DFT results

PBEsol predicts that In$_{6}$BiSbTe$_{4}$ in C2/m, #12 has an E$_{form}$ of -0.2 eV atom⁻¹.